Calculated properties

AMSET without the carriers' screening of phonons (r²SCAN's bands fitted to HSE06's, with spin-orbit coupling) predicts that tetragonal As2CuGa3Te2 (space group P-4m2) has an AMSET thermopower at n = 10¹⁹ cm⁻³ and T = 600 K of -214 uV/K, a polar optical phonon scattering rate of electrons in the pure crystal at 600 K of 14.2 per ps, a ratio of POP to total scattering rate for electrons in the pristine crystal at T = 600 K of 86 % and a σ (AMSET, ne = 10¹⁹ cm⁻³, T = 600 K) of 619 S/cm.

AMSET without the carriers' screening of phonons (r²SCAN's bands fitted to HSE06's, with spin-orbit coupling) predicts that tetragonal MgGeAs2 (magnesium germanium diarsenide) (space group I-42d) has an AMSET thermopower at n = 10¹⁹ cm⁻³ and T = 600 K of -179 uV/K, a polar optical phonon scattering rate of electrons in the pure crystal at 600 K of 18.2 per ps, a ratio of POP to total scattering rate for electrons in the pristine crystal at T = 600 K of 90 % and a σ (AMSET, ne = 10¹⁹ cm⁻³, T = 600 K) of 394 S/cm.

AMSET without the carriers' screening of phonons (r²SCAN's bands fitted to HSE06's, with spin-orbit coupling) predicts that orthorhombic BiInS3 (space group Pnma) (temperature: 600, bands: hse06, carriers: electrons, doping: 19) has an AMSET thermopower at n = 10¹⁹ cm⁻³ and T = 600 K of -313 uV/K, a peak n-type thermoelectric power factor S²σ at 600 K from AMSET of 2.7 μW/(cm K²), an n-type PF_max at 600 K (AMSET, best axis) of 5.2 μW/(cm K²), an n-type power factor anisotropy at 600 K (AMSET, best-axis peak over worst-axis value at the same doping) of 5.5 and a peak n-type ZT at 600 K with an assumed lattice thermal conductivity of 0.15.

AMSET, without screening, in r²SCAN with spin-orbit coupling predicts that rhombohedral AlSbTeZn (space group R3m) (temperature: 600, carriers: electrons, doping: 19) has an AMSET thermopower at n = 10¹⁹ cm⁻³ and T = 600 K of -251 uV/K.